Ca3Ti2O7 (space group Cmc2_1)
functional: r²SCAN
lattice thermal conductivity in its best direction at 300 K by the Boltzmann equation in r2SCAN: 3.62 W/(m K)

zinc-blende calcium selenide
functional: r²SCAN+rVV10
lattice thermal conductivity in its best direction at 300 K by the Boltzmann equation in r2SCAN: 6.77 W/(m K)

brownmillerite-type Sr2In2O5
functional: r²SCAN
lattice thermal conductivity in its best direction at 300 K by the Boltzmann equation in r2SCAN: 2.60 W/(m K)

BaAs2 (space group Pc)
functional: r²SCAN+rVV10
lattice thermal conductivity in its best direction at 300 K by the Boltzmann equation in r2SCAN: 0.74 W/(m K)
rise in the lattice thermal conductivity in r2SCAN with dispersion forces at 300 K with one isotope of each element: 0.04 %

CuCdGaS3 (space group Cm)
functional: r²SCAN+rVV10
lattice thermal conductivity in its best direction at 300 K by the Boltzmann equation in r2SCAN: 7.38 W/(m K)

MgHg2Te3 (space group Imm2), temperature: 300
functional: r²SCAN+rVV10
lattice thermal conductivity in its best direction at 300 K by the Boltzmann equation in r2SCAN: 0.71 W/(m K)
mean lattice thermal conductivity with one isotope of each element at 300 K by the Boltzmann equation in r2SCAN: 0.58 W/(m K)
share of the heat-carrying phonons' scattering that is by four-phonon collisions at 300 K by the Boltzmann equation in r2SCAN: 36.9 %
free path beyond which half of the heat is carried at 300 K by the Boltzmann equation in r2SCAN: 17.5 nm
lattice thermal conductivity along a at 300 K by the Boltzmann equation in r2SCAN: 0.44 W/(m K)
lattice thermal conductivity along b at 300 K by the Boltzmann equation in r2SCAN: 0.71 W/(m K)

Ag2BeSnSe4 (space group I-4), temperature: 300
functional: r²SCAN
lattice thermal conductivity in its best direction at 300 K by the Boltzmann equation in r2SCAN: 0.85 W/(m K)
mean lattice thermal conductivity with one isotope of each element at 300 K by the Boltzmann equation in r2SCAN: 0.80 W/(m K)
share of the heat-carrying phonons' scattering that is by four-phonon collisions at 300 K by the Boltzmann equation in r2SCAN: 33.8 %
free path beyond which half of the heat is carried at 300 K by the Boltzmann equation in r2SCAN: 16.6 nm
lattice thermal conductivity along a at 300 K by the Boltzmann equation in r2SCAN: 0.85 W/(m K)
lattice thermal conductivity along b at 300 K by the Boltzmann equation in r2SCAN: 0.85 W/(m K)

calcium orthostannate (Ca2SnO4) (space group Pbam)
functional: r²SCAN
lattice thermal conductivity in its best direction at 300 K by the Boltzmann equation in r2SCAN: 16.92 W/(m K)

Rb2SiP2 (space group Ibam)
functional: r²SCAN+rVV10
lattice thermal conductivity in its best direction at 300 K by the Boltzmann equation in r2SCAN: 4.88 W/(m K)

BeGeP2 (space group I-42d)
functional: r²SCAN
lattice thermal conductivity in its best direction at 300 K by the Boltzmann equation in r2SCAN: 69.99 W/(m K)

ScGa(BO3)2 (space group R-3)
functional: r²SCAN
lattice thermal conductivity in its best direction at 300 K by the Boltzmann equation in r2SCAN: 15.19 W/(m K)

Ca6SnO8 (space group Fm-3m)
functional: r²SCAN
lattice thermal conductivity in its best direction at 300 K by the Boltzmann equation in r2SCAN: 8.66 W/(m K)
rise in the lattice thermal conductivity in r2SCAN at 300 K with one isotope of each element: 1.29 %

CdZnTeSe (space group R3m)
functional: r²SCAN+rVV10
lattice thermal conductivity in its best direction at 300 K by the Boltzmann equation in r2SCAN: 7.02 W/(m K)

AgZnInTe3 (space group I-42d), temperature: 300
functional: r²SCAN
lattice thermal conductivity in its best direction at 300 K by the Boltzmann equation in r2SCAN: 2.35 W/(m K)
mean lattice thermal conductivity with one isotope of each element at 300 K by the Boltzmann equation in r2SCAN: 2.21 W/(m K)
share of the heat-carrying phonons' scattering that is by four-phonon collisions at 300 K by the Boltzmann equation in r2SCAN: 20.9 %
free path beyond which half of the heat is carried at 300 K by the Boltzmann equation in r2SCAN: 120.0 nm
lattice thermal conductivity along a at 300 K by the Boltzmann equation in r2SCAN: 2.35 W/(m K)
lattice thermal conductivity along b at 300 K by the Boltzmann equation in r2SCAN: 2.35 W/(m K)

Ba3Si6O9N4 (space group P3)
functional: r²SCAN
lattice thermal conductivity in its best direction at 300 K by the Boltzmann equation in r2SCAN: 3.63 W/(m K)

Ca2P2Se6 (space group P2_1/c)
functional: r²SCAN+rVV10
lattice thermal conductivity in its best direction at 300 K by the Boltzmann equation in r2SCAN: 1.24 W/(m K)

Mg2CdSe2S (space group Cmc2_1)
functional: r²SCAN
lattice thermal conductivity in its best direction at 300 K by the Boltzmann equation in r2SCAN: 7.26 W/(m K)

Sr2CaLa2Zr3O12 (space group P1)
functional: r²SCAN
lattice thermal conductivity in its best direction at 300 K by the Boltzmann equation in r2SCAN: 1.76 W/(m K)

PbZrO4 (space group P2/c), temperature: 300, grain: 20
functional: r²SCAN
lattice thermal conductivity in its best direction at 300 K by the Boltzmann equation in r2SCAN: 10.65 W/(m K)
mean lattice thermal conductivity with one isotope of each element at 300 K by the Boltzmann equation in r2SCAN: 9.13 W/(m K)
share of the heat-carrying phonons' scattering that is by four-phonon collisions at 300 K by the Boltzmann equation in r2SCAN: 3.5 %
free path beyond which half of the heat is carried at 300 K by the Boltzmann equation in r2SCAN: 48.4 nm
lattice thermal conductivity along a at 300 K by the Boltzmann equation in r2SCAN: 9.93 W/(m K)
lattice thermal conductivity along b at 300 K by the Boltzmann equation in r2SCAN: 6.97 W/(m K)

olivine-type Mg2SnSe4
functional: r²SCAN+rVV10
lattice thermal conductivity in its best direction at 300 K by the Boltzmann equation in r2SCAN: 2.79 W/(m K)

Al4SiC4 (space group P63mc)
functional: r²SCAN
lattice thermal conductivity in its best direction at 300 K by the Boltzmann equation in r2SCAN: 32.30 W/(m K)

CuHg2AlS4 (space group I-4)
functional: r²SCAN+rVV10
lattice thermal conductivity in its best direction at 300 K by the Boltzmann equation in r2SCAN: 0.76 W/(m K)

Al2BiSb (space group P-4m2)
functional: r²SCAN+rVV10
lattice thermal conductivity in its best direction at 300 K by the Boltzmann equation in r2SCAN: 26.32 W/(m K)

MgZn3S4 (space group I-42m), temperature: 300
functional: r²SCAN+rVV10
lattice thermal conductivity in its best direction at 300 K by the Boltzmann equation in r2SCAN: 19.75 W/(m K)
mean lattice thermal conductivity with one isotope of each element at 300 K by the Boltzmann equation in r2SCAN: 20.56 W/(m K)
share of the heat-carrying phonons' scattering that is by four-phonon collisions at 300 K by the Boltzmann equation in r2SCAN: 13.5 %
free path beyond which half of the heat is carried at 300 K by the Boltzmann equation in r2SCAN: 283.9 nm
lattice thermal conductivity along a at 300 K by the Boltzmann equation in r2SCAN: 19.75 W/(m K)
lattice thermal conductivity along b at 300 K by the Boltzmann equation in r2SCAN: 19.75 W/(m K)